Calculated properties

Within optB88-vdW//rev-vdW-DF2, the dissociation of adsorbed NiO into adsorbed Ni and O on Ni(111) (remark: this method puts whole depositions too far uphill) is found to have a ΔE<sub>r</sub> (each adsorbed species calculated separately) of -0.16 eV. Within optB88-vdW//r2SCAN+rVV10, the reaction O-H* + Ru(tmm)(CO)3 → O-Ru(CO)3(tmm·H)* (Ru(tmm)(CO)3 = tricarbonyl(trimethylenemethane)ruthenium) at a full inhibitor layer of butylphosphonic acid (bound by BuPO3H2 + OH* → PC4H10O3* + H2O; 3.4 per nm²), less one molecule per cell, on amorphous TiO<sub>2</sub> surface with an OH density of 4.1 nm⁻² (surface cell area 1.46 nm²) (remark: not checked against measurements; one patch of a glass that a learned potential made; the reference layer relaxed to a lower form) is found to have a reaction energy before product desorption, relative to the separated reactants of 0.94 eV. Within RPBE//rev-vdW-DF2, the reaction Ti(N(CH3)2)2Cl2* → Ti(CH3NCH2)(N(CH3)2)Cl2* + H* on N/Ti-terminated TiN(100) (remark: this method puts whole depositions too far uphill) is found to have a ΔE<sub>r</sub> (each adsorbed species calculated separately) of 0.81 eV. Within rev-vdW-DF2, the reaction MeCpH* → (MeCp)* + H* on Al/Sc-terminated Al3Sc(111) (MeCpH: 1-methylcyclopentadiene) (remark: not checked against measurements) is found to have a ΔE<sub>r</sub> (each adsorbed species calculated separately) of -0.81 eV. The reaction Mo(CO)6 → Mo(CO)5* + CO* at a full inhibitor layer of 1,3-dimethylimidazol-2-ylidene (bound by IMe → C5H7N2* + ½ H2; 2.6 per nm²) on bare Mo(110) (1.54 nm² cell) was studied in r2SCAN+rVV10 (remark: not checked against measurements; the inhibitors move aside, over an unknown barrier), where its reaction energy before product desorption, relative to the separated reactants equals -1.32 eV. Within RPBE//rev-vdW-DF2, the reaction BO* → B* + O* on Si-terminated tetragonal MoSi2(112) (remark: not checked against measurements; the surface itself rearranges; an adsorbed atom has sunk below the surface) is found to have a ΔE<sub>r</sub> (each adsorbed species calculated separately) of 0.36 eV. Within rev-vdW-DF2, the surface reaction cyclo[C(CH<sub>2</sub>)CHCHCHCH](ads) → cyclo[C(CH)CHCHCHCH](ads) + H(ads) on Ru(0001) (remark: not checked against measurements) is found to have a ΔE<sub>r</sub> (each adsorbed species calculated separately) of 0.16 eV. The reaction Ru(tmm)(CO)3 → Ru(tmm)(CO)2* + CO (Ru(tmm)(CO)3 = tricarbonyl(trimethylenemethane)ruthenium) at a full inhibitor layer of butanethiol (bound by BuSH + OH* → C4H9S* + H2O; 3.1 per nm²) on amorphous Ta<sub>2</sub>O<sub>5</sub> surface with an OH density of 4.7 nm⁻² (surface cell area 1.27 nm²) was studied in HSE06-D3(BJ)//r2SCAN+rVV10 (remark: not checked against measurements; one patch of a glass that a learned potential made; the slab has a lower form), where its reaction energy before product desorption, relative to the separated reactants equals 0.95 eV and its reaction energy from the separated reactants to the separated products equals 0.97 eV. Within rev-vdW-DF2, the reaction Hf(N(CH3)2)2(NH3)* → Hf(N(CH3)2)2(NH2)* + H* on Hf/N-terminated HfN(100) (remark: this method puts whole depositions too far uphill; the program warned about an electronic state) is found to have a ΔE<sub>r</sub> (each adsorbed species calculated separately) of -0.78 eV. The reaction [C2H5O]* + Hf(NMe2)4 → NMe2* + [C2H5O]Hf(NMe2)3 (Hf(NMe2)4 = tetrakis(dimethylamido)hafnium) at a full inhibitor layer of ethanol (bound by EtOH + OH* → C2H5O* + H2O; 5.4 per nm²), less one molecule per cell, on amorphous Al<sub>2</sub>O<sub>3</sub> surface with an OH density of 7.2 nm⁻² (surface cell area 1.11 nm²) was studied in rev-vdW-DF2//r2SCAN+rVV10 (remark: not checked against measurements; one patch of a glass that a learned potential made; the separated products may be too high; the slab has a lower form), where its reaction energy from the separated reactants to the separated products equals -0.09 eV. the reaction SiF2I2* → SiF2I* + I* on Si-terminated tetragonal WSi2(112) was studied in r2SCAN+rVV10//rev-vdW-DF2 (remark: not checked against measurements), where its ΔE<sub>r</sub> (each adsorbed species calculated separately) equals -1.65 eV. The etch step (*Si)2SiF2 + H2O(g) → (*Si)SiF2(OH) + *SiH (H2O breaking the Si-Si back bond; once the site has reacted with 1 F2) on F/Si(111) at a coverage of one F on every top-layer Si atom (cell area 1.15 nm²) was studied in RPBE//r2SCAN+rVV10 (remark: not checked against measurements; an adsorbed atom starts beneath the surface; other bonds change too), where its energy of reaction (infinitely separated reactants to product) equals -0.34 eV. Within r2SCAN+rVV10, the reaction O-H* + (O)2MoCl3* → (O)3MoCl2* + HCl (later ligand exchange; following O-H* + MoCl5 → O-MoCl4* + HCl and then O-H* + O-MoCl4* → (O)2MoCl3* + HCl; the grafted Mo is bonded to two O of the surface) on amorphous SiO<sub>2</sub> surface with an OH density of 4.1 nm⁻² (1.45 nm² supercell) (remark: not checked against measurements; one patch of a glass that a learned potential made) is found to have a reaction energy to the separated products of 1.07 eV, an energy change of reaction up to the adsorbed products of 0.78 eV and a product desorption energy of 0.28 eV. the splitting of C<sub>2</sub>H<sub>5</sub>* into CH<sub>3</sub>* and CH<sub>2</sub>* on the Mo<sub>3</sub>Si(110) surface with silicon as the outermost layer was studied in rev-vdW-DF2 (remark: not checked against measurements), where its ΔE<sub>r</sub> (each adsorbed species calculated separately) equals 0.30 eV. the reaction CHCHN* → C2H2* + N* on Si-terminated NiSi2(111) was studied in optB88-vdW//rev-vdW-DF2 (remark: not checked against measurements), where its ΔE<sub>r</sub> (each adsorbed species calculated separately) equals 1.03 eV. Within r2SCAN+rVV10, the reaction Zr-O + H2O → Zr-OH + H-O of one molecule with one Zr-O bond in ZrSiO<sub>4</sub> (amorphous) (for one 2.07 Å Zr–O bond chosen for its low-energy transition state, attacked Zr coordinated by 5 O, leaving O by 3 Zr, Zr–O–Zr angles 99° and 155° to that bond) (remark: this method missed its lab check on reaction energies; a learned potential made the glass; other bonds change too; the search is unsure in glasses with a metal; the attacked bond doesn't fully break) is found to have a ΔE<sub>rxn</sub> (vs. free molecule + empty glass, negative = favourable) of -1.25 eV.